We ran Boltzmann equation in PET-MAD, on a structure that the potential relaxed and DFT didn't on LuNa2O4Tl (P2/c) (temperature: 300) and found that its average κL at room temperature (MLIP, BTE) is 3.62 W m-1 K-1, its lattice thermal conductivity (LTC) along the highest-LTC direction, MLFF-based BTE, 300 K is 4.48 W m-1 K-1, its min. principal κL (300 K, BTE, MLIP) is 3.00 W m-1 K-1, its ratio of maximum to minimum directional lattice thermal conductivity at room temperature from the Boltzmann transport equation with a machine learning interatomic potential is 1.49, its average isotopically pure lattice thermal conductivity at room temperature (BTE, machine-learning potential) is 3.63 W m-1 K-1 and its mode-averaged relative phonon linewidth ⟨Γ/ω⟩ (MLFF + BTE, 300 K) is 3.0 %.

We ran Boltzmann equation in PET-MAD, on a structure that the potential relaxed and DFT didn't on I14P3RbZn11 (Cm) (temperature: 300) and found that its average κL at room temperature (MLIP, BTE) is 0.31 W m-1 K-1, its lattice thermal conductivity (LTC) along the highest-LTC direction, MLFF-based BTE, 300 K is 0.33 W m-1 K-1, its min. principal κL (300 K, BTE, MLIP) is 0.29 W m-1 K-1, its ratio of maximum to minimum directional lattice thermal conductivity at room temperature from the Boltzmann transport equation with a machine learning interatomic potential is 1.14, its average isotopically pure lattice thermal conductivity at room temperature (BTE, machine-learning potential) is 0.31 W m-1 K-1 and its mode-averaged relative phonon linewidth ⟨Γ/ω⟩ (MLFF + BTE, 300 K) is 5.7 %.

When Br2CaI4Zr2 (P-3m1) (temperature: 300) is calculated with Boltzmann equation in PET-MAD, on a structure that the potential relaxed and DFT didn't, the average κL at room temperature (MLIP, BTE) is 5.52 W m-1 K-1, the lattice thermal conductivity (LTC) along the highest-LTC direction, MLFF-based BTE, 300 K is 8.15 W m-1 K-1, the min. principal κL (300 K, BTE, MLIP) is 0.25 W m-1 K-1, the ratio of maximum to minimum directional lattice thermal conductivity at room temperature from the Boltzmann transport equation with a machine learning interatomic potential is 32.80, the average isotopically pure lattice thermal conductivity at room temperature (BTE, machine-learning potential) is 5.56 W m-1 K-1 and the mode-averaged relative phonon linewidth ⟨Γ/ω⟩ (MLFF + BTE, 300 K) is 1.3 %.

When As12CeOs4 (Im-3) (temperature: 300) is calculated with Boltzmann equation in PET-OMat, on a structure that the potential relaxed and DFT didn't, the average κL at room temperature (MLIP, BTE) is 4.54 W m-1 K-1, the lattice thermal conductivity (LTC) along the highest-LTC direction, MLFF-based BTE, 300 K is 4.54 W m-1 K-1, the min. principal κL (300 K, BTE, MLIP) is 4.54 W m-1 K-1, the ratio of maximum to minimum directional lattice thermal conductivity at room temperature from the Boltzmann transport equation with a machine learning interatomic potential is 1.00, the average isotopically pure lattice thermal conductivity at room temperature (BTE, machine-learning potential) is 4.55 W m-1 K-1 and the mode-averaged relative phonon linewidth ⟨Γ/ω⟩ (MLFF + BTE, 300 K) is 1.0 %.

When Ho2O3SbY (C2/m) (temperature: 300) is calculated with Boltzmann equation in PET-OMat, on a structure that the potential relaxed and DFT didn't, the average κL at room temperature (MLIP, BTE) is 1.57 W m-1 K-1, the lattice thermal conductivity (LTC) along the highest-LTC direction, MLFF-based BTE, 300 K is 1.99 W m-1 K-1, the min. principal κL (300 K, BTE, MLIP) is 1.17 W m-1 K-1, the ratio of maximum to minimum directional lattice thermal conductivity at room temperature from the Boltzmann transport equation with a machine learning interatomic potential is 1.70, the average isotopically pure lattice thermal conductivity at room temperature (BTE, machine-learning potential) is 1.57 W m-1 K-1 and the mode-averaged relative phonon linewidth ⟨Γ/ω⟩ (MLFF + BTE, 300 K) is 6.7 %.

When FNaO2Te (Pnma) (temperature: 300) is calculated with Boltzmann equation in PET-MAD, on a structure that the potential relaxed and DFT didn't, the average κL at room temperature (MLIP, BTE) is 1.11 W m-1 K-1, the lattice thermal conductivity (LTC) along the highest-LTC direction, MLFF-based BTE, 300 K is 1.16 W m-1 K-1, the min. principal κL (300 K, BTE, MLIP) is 1.07 W m-1 K-1, the ratio of maximum to minimum directional lattice thermal conductivity at room temperature from the Boltzmann transport equation with a machine learning interatomic potential is 1.08, the average isotopically pure lattice thermal conductivity at room temperature (BTE, machine-learning potential) is 1.11 W m-1 K-1 and the mode-averaged relative phonon linewidth ⟨Γ/ω⟩ (MLFF + BTE, 300 K) is 7.0 %.

When BeRh2O4 (Fd-3m) (temperature: 300) is calculated with Boltzmann equation in PET-MAD, on a structure that the potential relaxed and DFT didn't, the average κL at room temperature (MLIP, BTE) is 28.35 W m-1 K-1, the lattice thermal conductivity (LTC) along the highest-LTC direction, MLFF-based BTE, 300 K is 28.35 W m-1 K-1, the min. principal κL (300 K, BTE, MLIP) is 28.35 W m-1 K-1, the ratio of maximum to minimum directional lattice thermal conductivity at room temperature from the Boltzmann transport equation with a machine learning interatomic potential is 1.00, the average isotopically pure lattice thermal conductivity at room temperature (BTE, machine-learning potential) is 28.40 W m-1 K-1 and the mode-averaged relative phonon linewidth ⟨Γ/ω⟩ (MLFF + BTE, 300 K) is 0.7 %.

We ran Boltzmann equation in PET-MAD, on a structure that the potential relaxed and DFT didn't on B2GaO12P3 (C2) (temperature: 300) and found that its average κL at room temperature (MLIP, BTE) is 11.45 W m-1 K-1, its lattice thermal conductivity (LTC) along the highest-LTC direction, MLFF-based BTE, 300 K is 14.51 W m-1 K-1, its min. principal κL (300 K, BTE, MLIP) is 9.86 W m-1 K-1, its ratio of maximum to minimum directional lattice thermal conductivity at room temperature from the Boltzmann transport equation with a machine learning interatomic potential is 1.47, its average isotopically pure lattice thermal conductivity at room temperature (BTE, machine-learning potential) is 11.51 W m-1 K-1 and its mode-averaged relative phonon linewidth ⟨Γ/ω⟩ (MLFF + BTE, 300 K) is 1.1 %.

We ran Boltzmann equation in PET-MAD, on a structure that the potential relaxed and DFT didn't on La2O2Se (P-3m1) (temperature: 300) and found that its average κL at room temperature (MLIP, BTE) is 8.19 W m-1 K-1, its lattice thermal conductivity (LTC) along the highest-LTC direction, MLFF-based BTE, 300 K is 8.68 W m-1 K-1, its min. principal κL (300 K, BTE, MLIP) is 7.21 W m-1 K-1, its ratio of maximum to minimum directional lattice thermal conductivity at room temperature from the Boltzmann transport equation with a machine learning interatomic potential is 1.20, its average isotopically pure lattice thermal conductivity at room temperature (BTE, machine-learning potential) is 8.32 W m-1 K-1 and its mode-averaged relative phonon linewidth ⟨Γ/ω⟩ (MLFF + BTE, 300 K) is 1.8 %.

We ran Boltzmann equation in PET-MAD (on a structure that the potential relaxed and DFT didn't) on HfSe2 (P-3m1) (temperature: 300) and found that its average κL at room temperature (MLIP, BTE) is 6.10 W m-1 K-1, its lattice thermal conductivity (LTC) along the highest-LTC direction, MLFF-based BTE, 300 K is 8.80 W m-1 K-1, its min. principal κL (300 K, BTE, MLIP) is 0.70 W m-1 K-1, its ratio of maximum to minimum directional lattice thermal conductivity at room temperature from the Boltzmann transport equation with a machine learning interatomic potential is 11.83, its average isotopically pure lattice thermal conductivity at room temperature (BTE, machine-learning potential) is 6.20 W m-1 K-1 and its mode-averaged relative phonon linewidth ⟨Γ/ω⟩ (MLFF + BTE, 300 K) is 3.3 %.

We ran Boltzmann equation in PET-MAD, on a structure that the potential relaxed and DFT didn't on delafossite CuInO2 (R-3m) (temperature: 300) and found that its average κL at room temperature (MLIP, BTE) is 18.05 W m-1 K-1, its lattice thermal conductivity (LTC) along the highest-LTC direction, MLFF-based BTE, 300 K is 24.88 W m-1 K-1, its min. principal κL (300 K, BTE, MLIP) is 14.63 W m-1 K-1, its ratio of maximum to minimum directional lattice thermal conductivity at room temperature from the Boltzmann transport equation with a machine learning interatomic potential is 1.70, its average isotopically pure lattice thermal conductivity at room temperature (BTE, machine-learning potential) is 18.43 W m-1 K-1 and its mode-averaged relative phonon linewidth ⟨Γ/ω⟩ (MLFF + BTE, 300 K) is 1.4 %.

When InNaS4Zn2 (R-3m) (temperature: 300) is calculated with Boltzmann equation in PET-MAD (on a structure that the potential relaxed and DFT didn't), the average κL at room temperature (MLIP, BTE) is 4.40 W m-1 K-1, the lattice thermal conductivity (LTC) along the highest-LTC direction, MLFF-based BTE, 300 K is 5.40 W m-1 K-1, the min. principal κL (300 K, BTE, MLIP) is 2.30 W m-1 K-1, the ratio of maximum to minimum directional lattice thermal conductivity at room temperature from the Boltzmann transport equation with a machine learning interatomic potential is 2.34, the average isotopically pure lattice thermal conductivity at room temperature (BTE, machine-learning potential) is 4.40 W m-1 K-1 and the mode-averaged relative phonon linewidth ⟨Γ/ω⟩ (MLFF + BTE, 300 K) is 2.3 %.